Simulation summary

single Si vacancy in the near-interface region of Si3N4 on (111)-oriented Si, 1.7 Å on the Si side of interface 1, site bonded to 4 Si atoms
functional: HSE
remark: one site in one model; one charge is only metastable; the defect moves or rebonds away from this site; this method missed its lab check
ε(+1/0) − E_VBM, a-Si3N4: 0.87 eV
conduction band minimum of amorphous Si3N4 minus the (+1/0) charge transition level: 3.57 eV
0/-1 trap level above the silicon valence band edge: 2.27 eV
(0/-1) charge transition level below the CBM of Si: -1.15 eV
ε(0/-1) − E_VBM, a-Si3N4: 3.75 eV
conduction band minimum of amorphous Si3N4 minus the (0/-1) charge transition level: 0.69 eV

O vacancy near the interface of SiO2 on Si3N4 (model 2), within a-SiO2, 2.2 Å beyond interface 1, first shell of 2 Si
functional: HSE
remark: one site in one model; one charge is only metastable; this method missed its lab check
ε(+1/0) − E_VBM, a-Si3N4: -0.08 eV
conduction band minimum of amorphous Si3N4 minus the (+1/0) charge transition level: 4.52 eV
ε(+1/0) − E_VBM, a-SiO2: 2.64 eV
conduction band minimum of amorphous SiO2 minus the (+1/0) charge transition level: 4.83 eV

an N vacancy near the interface of amorphous Al2O3 on amorphous Si3N4, 4.1 Å into the amorphous Si3N4 from interface 2, at a site bonded to 2 Si
functional: HSE
remark: one site in one model; the glass itself may hold the carrier; its rebonding leaves an atom further out short of a bond; not converged with the cell's size; this method missed its lab check
ε(+3/+1) − E_VBM, a-Si3N4: 0.31 eV
conduction band minimum of amorphous Si3N4 minus the (+3/+1) charge transition level: 4.13 eV
ε(+3/+1) − E_VBM, a-Al2O3: 2.44 eV
conduction band minimum of amorphous Al2O3 minus the (+3/+1) charge transition level: 3.00 eV

an N vacancy near the interface of Si3N4 on the polar faces of GaN, 6.0 Å into the GaN from interface 2, the N face, (000-1), of GaN against Si3N4, at a site bonded to 4 Ga
functional: HSE
remark: one site in one model; this method missed its lab check
ε(+1/0) − E_VBM, a-Si3N4: 2.71 eV
conduction band minimum of amorphous Si3N4 minus the (+1/0) charge transition level: 1.74 eV
E(0/-1) − EV, with EV of GaN: 3.04 eV
thermodynamic transition level (0/-1), energy below the conduction band edge of GaN: 0.17 eV
ε(0/-1) − E_VBM, a-Si3N4: 2.80 eV
conduction band minimum of amorphous Si3N4 minus the (0/-1) charge transition level: 1.65 eV